- amorphous In-Ga-Zn oxide (In:Ga:Zn = 10:1:1), O atom (bonded to 3 In and 1 Zn; 3.29 Å from the defect) at an O vacancy holding one H (charge -1; as H on metal; the missing O was bonded to 4 In; nearest metals In at 2.0 Å, In at 2.5 Å, In at 2.5 Å, Ga at 2.7 Å and In at 3.2 Å): DFT (r2SCAN) (remark: not checked against measurements; a learned potential made the glass; it may ionize in a larger cell; metals trap two of the electrons, and in HSE06 such forms are almost never as stable as charge +1; includes a lasting rearrangement of the glass; without the cell's charged background, about 0.2 eV higher per unit of positive charge; with the core hole its sign may differ) initial-state O 1s core-level shift (CLS) from the mean O binding energy in the defect-free film 0.41 eV, initial-state contribution to the O 1s binding energy shift, referenced to the same atom with no defect present -0.01 eV